BaGa2Te2S2 (Cccm) by r²SCAN+rVV10 => E_above_hull 49 meV atom⁻¹, crystal binding energy relative to isolated atoms 3.90 eV per atom, ρ 4.58 g cm⁻³, ΔHf (incl. SOC) -1.117 eV per atom
Cr2Ni9Sn (P4/mmm) by DFT-r2SCAN => ⟨q_Bader⟩(Cr) 0.85 e, ⟨q_Bader⟩(Ni) -0.25 e, ⟨q_Bader⟩(Sn) 0.57 e
KNiRuCl6 (P312) by r²SCAN+U+rVV10 => principal component of the electric field gradient at the potassium site -1.56 ×10²¹ V/m², (Vxx − Vyy)/Vzz at the K site 0.02, modulus of the potassium nuclear quadrupole coupling e²Qq/h 2.28 MHz, position of the highest-frequency peak in the potassium NQR spectrum 1.14 MHz, principal component of the electric field gradient at the nickel site 1.16 ×10²¹ V/m², (Vxx − Vyy)/Vzz at the Ni site 0.09
ScAuGe (P6_3mc) by DFT-r2SCAN => worst-axis resistivity scaling figure of merit ρ0 × λ 161 ×10⁻¹⁶ Ω m²